DFT results

Crystal	Symmetry	System	Theory	Remark	E_form [eV]
ZnIn2Se4	I-4	neutral Zn-on-In antisite (site 1 of 2), 35-atom cell, from the pure elements	MS2	doubtful: it includes the strain energy of another functional's geometry	1.02